Computed values

r2SCAN molecular dynamics gives one impact of a neutral 50 eV Ar atom on β-Si3N4(0001) with 6.0 NH2/nm² and 6.0 NH/nm² after substituting F for 4.0 NH2/nm² (incident along the normal, on a line that passes 1.43 Å from F 0.2 Å below the top and 1.64 Å from H 0.8 Å below the top, slab at 0 K) (remark: one trajectory, not a mean) an E_kin of the remaining atoms at the final time step (316 fs) of 12.27 eV, a final ΔE_pot (t = 316 fs) of 18.79 eV and a cumulative energy removed by heat-bath damping at the end of the run (t = 316 fs) of 19.52 eV.
r2SCAN molecular dynamics gives one impact of a neutral 15 eV Ar atom on initially bare W(110) after adding 14.2 F per nm² (incident along the normal, on a line that passes 1.68 Å from F 1.6 Å above the top and 1.37 Å from F 1.3 Å above the top, slab at 0 K) (remark: one trajectory, not a mean) an E_kin of the remaining atoms at the final time step (299 fs) of 4.04 eV, a final ΔE_pot (t = 299 fs) of 3.94 eV and a cumulative energy removed by heat-bath damping at the end of the run (t = 299 fs) of 2.16 eV.